DFT results

Ti5NbCo6 (space group C2/m) | BEEF-vdW | mean density of states in a window of roughly ±0.4 eV centred on EF: 0.937 states/eV per atom
W2Al5 (space group P4/mbm), neutral Al vacancy (site 2 of 2), 42-atom cell | DFT (r2SCAN) (remark: doubtful: a label or description may not fit the structure that was computed) | mean density of states in a window of roughly ±0.4 eV centred on EF: 0.435 states/eV per atom
TaV3Te8 (space group R-3m), sheet, 1 layer | TM | workfunction: 4.68 eV
InGaAlSb3 (space group P3m1), neutral In vacancy (site 2 of 2), 36-atom cell | DFT-PBEsol (remark: doubtful: the moment doesn't fit the electron count, so bands are partly filled on this k-mesh) | M_tot per cell: 0.581 μB | largest single-site spin moment (m_max): 0.063 μB
orthorhombic cesium dihydrogen arsenate | DFT-PBEsol | formation energy from the elements: -1.46 eV per atom
CaYS2 (space group P63/mmc) | hybrid DFT (HSE06) | theoretical band-gap energy: 0.00 eV
ordered In0.75Ga0.25Bi (space group P-43m), Sn incorporated on the Ga sublattice, substituted fraction x = 1/4 | DFT-PBEsol | mean density of states in a window of roughly ±0.4 eV centred on EF: 0.519 states/eV per atom
WCo3Ni4 (space group I4/mmm), Mn incorporated on the Co sublattice (next to 4 Co and 8 Ni), substituted fraction x = 1/12 | DFT-PBEsol | substitution energy E_sub: -0.20 eV
URh2Ge2(100) surface (space group P4/nmm), 4.1 Å thick | DFT (r2SCAN) (remark: not the ground state; doubtful) | workfunction: 3.74 eV
Sr4SbAsBr2 (space group I-4m2) | LDA (VWN) (remark: doubtful: it includes the strain energy of another functional's geometry) | Sr2SbBr–Sr2AsBr mixing energy (I41/amd endmembers as reference): 8.231 meV atom⁻¹
Ni2CoCu5Al8 (space group Amm2) | DFT-PBEsol | formation energy from the elements: -0.40 eV per atom
HfCoNi4 (space group F-43m), neutral Hf vacancy, supercell of 24 atoms | HSEsol | mean density of states in a window of roughly ±0.4 eV centred on EF: 0.455 states/eV per atom | spin polarisation in the vicinity of the Fermi level: -50.36 % | M_tot per cell: 14.47 μB | largest single-site spin moment (m_max): 2.381 μB
Sc2HfS4 (space group Cmmm), neutral Sc vacancy, 28-atom cell, from the pure elements | DFT-PBEsol | E_f: 2.69 eV
Pd9GaSn2 (space group P4/mmm), Zn incorporated on the Pd sublattice (site 4 of 4), x_Zn = 11.1% | DFT (r2SCAN) | lattice parameter c: 11.95 Å | doped-site bond distance d_avg, averaged over the 12 nearest neighbours: 2.798 Å | change in average atomic volume: -0.277 %
CdZn4SeTe4(11-20) surface (space group R3m), 6.4 Å thick | DFT (r2SCAN) | ionization potential: 5.57 eV
Se3S5 (space group P1) | rev-vdW-DF2 | average nearest-neighbor distance around S (CN = 2): 2.199 Å
Hg3SSe2(100) surface (space group Cmc2_1), 19.2 Å thick | DFT (r2SCAN) | ionization potential: 5.56 eV
Sr2PAt (space group R-3m) | hybrid DFT (HSE06) | theoretical largest gap near EF: 2.224 eV | theoretical highest occupied to lowest unoccupied eigenvalue gap: 2.224 eV
SnSi3C2Ge2 (space group Fmm2), neutral native Si interstitial, supercell of 32 atoms | DFT (r2SCAN) | maximum host-atom displacement: 1.005 Å
Ge2SeTe (space group Pmc21) | GW (G₀W₀@r²SCAN) | theoretical minimum direct energy gap: 1.088 eV
Ga7AlSe7S (space group P3m1), Hg substituting for Ga (site 4 of 7), 1 in 21 | r²SCAN+D3(BJ) | theoretical largest gap near EF: 1.050 eV | theoretical highest occupied to lowest unoccupied eigenvalue gap: 0.000 eV
Ca3YZr2N6 (space group C2/m) | PET-MAD-S 1.6 (machine-learned potential) | incompressibility: 144 GPa
La5Pb2O12 (space group C2/m) | DFT (r2SCAN) | formation energy from the elements: -2.73 eV per atom
Mn3SiGe (space group R-3m) | PBEsol+DMFT | max. long-lived d moment (PM state): 1.994 μB | largest instantaneous d-shell magnetic moment: 2.681 μB